First-principles data

Within r²SCAN+rVV10, ScAlCl6 (C2) is found to have a per-atom electron population of the occupied Sc(3d) states of 1.5, a per-atom electron population of the occupied Al(3p) states of 1.5, a per-atom electron population of the occupied Cl(3p) states of 5.4 and an occupied Cl 3p band centre relative to the VBM of -1.57 eV.

Within DFT (r2SCAN), monoclinic AuGeAs (C2) is found to have a per-atom electron population of the occupied As(4s) states of 1.7, an occupied As 4s band centre relative to the VBM of -11.33 eV, a per-atom electron population of the occupied As(4p) states of 3.5 and an occupied As 4p band centre relative to the VBM of -3.67 eV.

orthorhombic Ti₂Fe₂Zn (Immm) was studied in DFT (r2SCAN), where its per-atom electron population of the occupied Ti(3d) states equals 3.0, its occupied Ti 3d band center relative to the Fermi level equals -1.71 eV, its per-atom electron population of the occupied Fe(3d) states equals 6.9, its occupied Fe 3d band center relative to the Fermi level equals -2.18 eV, its per-atom electron population of the occupied Zn(3d) states equals 9.9 and its occupied Zn 3d band center relative to the Fermi level equals -7.25 eV.

Cu2Si (P-62m) was studied in DFT (r2SCAN), where its per-atom electron population of the occupied Cu(3d) states equals 9.7, its occupied Cu 3d band center relative to the Fermi level equals -4.10 eV, its per-atom electron population of the occupied Si(3p) states equals 3.4 and its occupied Si 3p band center relative to the Fermi level equals -4.97 eV.